Simulation summary

- amorphous In-Ga-Zn-O (In:Ga:Zn = 1:1:4), nearest metal to an H on metal at an O vacancy holding two H (charge 0): HSE06 ΔSCF on r²SCAN geometries (remark: not checked against measurements; a learned potential made the glass; some sites include a lasting rearrangement of the glass) Zn 2p BE shift vs. the defect-free film's Zn mean (average of 5 Zn sites) 0.18 eV, Zn 2p CLS (min. of 5 Zn sites, site BE minus average Zn BE in the defect-free film) -0.21 eV, highest Zn 2p core-level shift among 5 Zn sites, relative to the mean Zn 2p binding energy of the defect-free film 0.48 eV, dispersion (1 s.d.) of zinc 2p core-level shifts among the 5 such sites occupied by zinc 0.29 eV
- tetragonal (P42/nmc) Hf0.5Zr0.5O2 with Ca on 6.25% of the cation sites and compensating vacancies on 3.12% of the O sites, clamped to the polar phase's (001) plane at 0% biaxial strain, in its own lowest orientation, one quasi-random Hf15Zr15Ca2O62 cell: r2SCAN (remark: not checked against measurements; the tetragonal cell is distorted, and is tetragonal only on average) pseudocubic short-axis length 5.056 Å, b$_{pc}$ (a$_{pc}$ ≤ b$_{pc}$ ≤ c$_{pc}$) 5.103 Å, longest edge of the pseudocubic cell 5.272 Å
- alpha-quartz SiO$_2$, vacancy–H defect pair (V$_{\mathrm{O}}$–H$_{\mathrm{i}}$), charge -1, atom: O with 2 Si at 1.59 to 1.77 Å, 2.4 Å from the defect: r2SCAN O Bader charge q (ground state) -1.61 e, change in O Bader charge relative to the perfect crystal 0.01 e
- elementary step CH$_3$CH$_2$CH$_2$CH$_3$* + * → CH$_3$CH$_2$CH$_2$CH$_2$* + H* on θ-CuAl$_2$(001) with Al termination: harmonic transition-state theory on RPBE//rev-vdW-DF2 lg(k$_{rev}$/s⁻¹) at 300 °C, site-normalised, unit coverages 2.7, log10 of the probability of reaction per surface impingement from the gas at 300 °C -18.2